Simulation summary

According to DFT (r2SCAN), F on O's site next to Sc on Hf's site in HfZrO4 in Pc (polar orthorhombic phase, Hf and Zr in alternate (001) planes, charge 0, on the O site with 2 Hf at 2.04 to 2.13 Å and 1 Zr at 2.17 Å) (remark: such values missed their lab check, which had only other elements) has a Zr 3d binding energy shift relative to defect-free bulk in the initial-state approximation (single atom 3.0 Å from the defect centre) of 0.14 eV.

At the DFT (r2SCAN) level, the Vac<sub>O</sub>–Hf<sub>Zr</sub> complex in monoclinic ZrO<sub>2</sub> in P2<sub>1</sub>/c (q = +2, 3-fold coordinated O site, host O–Zr bond lengths 2.05–2.16 Å) (remark: such values missed their lab check, which had only other elements) shows a Zr 3d binding energy shift relative to defect-free bulk in the initial-state approximation (single atom 2.9 Å from the defect centre) of 0.38 eV, a Zr 3d binding energy shift relative to defect-free bulk in the initial-state approximation (single atom 3.3 Å from the defect centre) of 0.47 eV, a Zr 3d binding energy shift relative to defect-free bulk in the initial-state approximation (single atom 3.8 Å from the defect centre) of 0.55 eV, a Zr 3d binding energy shift relative to defect-free bulk in the initial-state approximation (single atom 4.4 Å from the defect centre) of 0.26 eV and a Zr 3d binding energy shift relative to defect-free bulk in the initial-state approximation (single atom 5.7 Å from the defect centre) of 0.51 eV.

According to DFT (r2SCAN), the H<sub>i</sub>–P<sub>Si</sub> complex in ZrSiO<sub>4</sub> in I4<sub>1</sub>/amd (defect charge of 0) (remark: such values missed their lab check, which had only other elements) has a Zr 3d binding energy shift relative to defect-free bulk in the initial-state approximation (single atom 2.8 Å from the defect centre) of 0.18 eV, a Zr 3d binding energy shift relative to defect-free bulk in the initial-state approximation (single atom 3.2 Å from the defect centre) of 0.08 eV, a Zr 3d binding energy shift relative to defect-free bulk in the initial-state approximation (single atom 3.5 Å from the defect centre) of -0.27 eV and a Zr 3d binding energy shift relative to defect-free bulk in the initial-state approximation (single atom 4.5 Å from the defect centre) of 0.17 eV.